Computed values

RPBE//rev-vdW-DF2 gives the reaction Ta((CH3)3CN)(N(CH3)2)3* → Ta(CH3C(CH2)(CH3)N)(N(CH3)2)3* + H* on Al-terminated Al3Ta(110) (remark: the reactant is unbound in this method, so this means little) an activation barrier from the adsorbed reactant of 1.50 eV.